Calculated properties

Task: estimate the r2SCAN meta-GGA result for substitutional Ti on the Hf site (Ti(Hf)) in polar orthorhombic HfO2 [Pca2_1] (spin-polarized, total moment 1 μB at charge state +1 and 0 μB at charge state 0) (remark: the same atoms are lower as another defect; one charge would lose its carrier to a band).
Answer: configuration-coordinate difference ΔQ between the q = +1 and q = 0 equilibrium geometries 2.56 amu^½ Å and maximum displacement of any atom between the q = +1 and q = 0 geometries 0.19 Å

Q: What does r2SCAN meta-GGA give for Se on Si's site next to interstitial H in diamond cubic Si [Fd-3m] (net spin 0 μB at charge +1 and 1 μB at charge 0) (remark: depends on the cell's size)?
A: The configuration-coordinate difference ΔQ between the q = +1 and q = 0 equilibrium geometries is 0.57 amu^½ Å and the maximum displacement of any atom between the q = +1 and q = 0 geometries is 0.04 Å.

Task: estimate the DD-r²SCAN result for substitutional Fe on the Al site (Fe(Al)) in α-Al2O3 (M_tot = 2 μ_B at q = +1, M_tot = 3 μ_B at q = 0, metastable state at q = 0) (remark: a lower electronic state was found).
Answer: configuration-coordinate difference ΔQ between the q = +1 and q = 0 equilibrium geometries 1.35 amu^½ Å and maximum displacement of any atom between the q = +1 and q = 0 geometries 0.17 Å

Q: What does HSE06 hybrid DFT give for an O monovacancy (V(O)) in quartz (SiO2) [P3_221] (M_tot = 1 μ_B at q = +1, M_tot = 0 μ_B at q = 0, metastable state at q = 0) (remark: one charge is never the lowest (negative U))?
A: The configuration-coordinate difference ΔQ between the q = +1 and q = 0 equilibrium geometries is 2.33 amu^½ Å and the maximum displacement of any atom between the q = +1 and q = 0 geometries is 0.34 Å.